Computed values

At the LDA level, a (110) slab of NbMo [I4_1/amd, no. 141] (6.7 Å film) (remark: doubtful: the k-mesh, or the interpolation on it, may be too coarse) shows a density of states within about 0.2 eV of the Fermi energy of 1.163 states/eV per atom. At the GGA-PBE level, O_i (q = 0) in tetragonal ZrO2 (48-atom cell, O-rich) (remark: doubtful: it includes the strain energy of another functional's geometry) shows a formation energy of 2.27 eV. At the MS2 level, RbAuIBr2 [P-1] (remark: doubtful: the gap is so narrow that the bands may be inverted) shows an electron effective mass of 0.11 m₀. According to PBE+D3(BJ), a (10-10) slab of MgZn5O6 [P31m, no. 157] (4.9 Å film) has an electron affinity of 4.35 eV. According to GGA-PBEsol, Ta3WMo2 [Amm2, no. 38] has an atomic volume of 16.4 Å³ per atom. At the GGA-PBE level, a (11-20) slab of GaAlSb2 [P3m1, no. 156] (8.8 Å film) shows a mean NN distance of 2.668 Å, a slab thickness between the outermost nuclei of 7.130 Å and a minimum interatomic distance of 2.649 Å. At the r²SCAN level, Sn5SeTe4 [R-3m, no. 166] (remark: doubtful: it includes the strain energy of another functional's geometry) shows an E_form of -0.29 eV atom⁻¹. At the LDA level, a sheet of SbN (remark: doubtful: it relaxed to a cell whose proportions differ from the given one's by over 8%) shows a valence band maximum below the vacuum level of 4.94 eV. According to PBE+D3(BJ), an atomically thin sheet of NbSn2Se6 [C2/m, no. 12] (2 layers) has a density of states within about 0.2 eV of the Fermi energy of 0.220 states/eV per atom. At the GGA-PBEsol level, Mg3ZnSi4O12 [C2, no. 5] shows a mean bond length at the Zn site for 4-fold coordination of 1.941 Å and a mean bond length at the Mg site for 4-fold coordination of 1.937 Å. According to GGA-PBE, a neutral N interstitial in Co3S4 [I41/amd] (28-atom cell, Co-rich) (remark: doubtful) has a formation energy of 2.25 eV. At the LDA level, A15 Mo3Al [Pm-3n] shows an E_form of -0.25 eV atom⁻¹. At the GGA-PBEsol level, SnSi3C2Ge2 [P3m1, no. 156] (remark: doubtful) shows a density of states within about 0.4 eV of the Fermi energy of 0.114 states/eV per atom. At the GGA-PBEsol level, a neutral W vacancy in TaWN2 [P-6m2] (36-atom cell, from the pure elements) shows a formation energy of -1.87 eV. According to GGA-PBEsol, a (100) slab of SnGeO4 [I-4m2, no. 119] (3.9 Å film) has a valence band maximum below the vacuum level of 7.53 eV. According to PW91, a (100) slab of In2BAs3 [Imm2, no. 44] (3.9 Å film) has an E_surf of 0.33 J/m².